First-principles data

Q: What does HSE03 give for Al4CuNi (space group P-3m1)?
A: The calculated Eg is 0.00 eV.

Q: What does DFT-HSE06 give for AlIn3P3As (space group Pmm2)?
A: The calculated maximum gap around the Fermi energy is 1.524 eV and the calculated HOMO-LUMO energy gap ΔEHL is 1.524 eV.

Task: estimate the DFT-HSE06 result for Al substituting for Mg in BaMgSiS4 (space group P21/m) (1 in 4).
Answer: calculated maximum gap around the Fermi energy 1.602 eV, calculated HOMO-LUMO energy gap ΔEHL 1.091 eV, cell spin magnetic moment 1 Bohr magnetons and largest on-site spin moment 0.284 Bohr magnetons

Q: What does HSE12s give for GdKTe4(100) (space group P4/nbm) (d_slab = 13.5 Å)?
A: The electron affinity (EA) is 3.64 eV.